Simulation summary

When a Ga vacancy adjacent to an As-on-Ga antisite defect in zinc-blende GaAs (0 charge state, S = 1/2, symmetry close to C1) is calculated with r²SCAN on HSE06 geometries (remark: probably depends on the cell's size), the net spin on all the As atoms is 0.86 electrons and the net spin on all the Ga atoms is 0.14 electrons.